Calculated properties

[r2SCAN+rVV10] MoBr4 in C2/m: shortest Br–neighbor distance in the first coordination shell = 2.459 Å, longest center-to-vertex distance in the Br coordination polyhedron = 2.652 Å
[HLE17] ordered Fe3Al0.75Ga0.25 in Imm2, moments aligned ferromagnetically: magnetic moment per atom = 1.80 Bohr magnetons per atom
[hybrid DFT (HSE06)] scheelite-type O4VY, ε_[001] = -4.5%, uniaxial: theoretical band gap = 4.44 eV [observed: unstrained O4VY (I41/amd): band gap 3.7 eV (phosphor host, Eu activated)]
[DFT-PBEsol] AlIn2N3 in P3m1, +1.5% [0001] uniaxial strain, lateral dimensions fixed (remark: doubtful: the gap is so narrow that the bands may be inverted): m_h* (harmonic average over directions) = 0.170 m_e